Calculated properties

amorphous Si3N4 surface with 4.3 NH2 nm⁻² and 4.3 NH nm⁻², reaction C4H11N* → C4H8 + H2N* + H* at a full inhibitor layer of butylamine (bound by BuNH2 → C4H11N*; 1.7 per nm²), supercell area of 1.16 nm² / transition-state theory on HSE06-D3(BJ)//r2SCAN+rVV10 (remark: r2SCAN+rVV10 missed its lab check on layers' densities and losses; its edge-sharing tetrahedra may be unusually reactive; one patch of a glass that a learned potential made; other bonds change too; the slab has a lower form) / log10 of the back-reaction rate constant in s⁻¹ at 250 °C -6.7 / kB T² d ln k_des/dT for the gaseous product at 250 °C 0.43 eV / log10 k_des (k_des in s⁻¹) for the gaseous product at 250 °C 12.0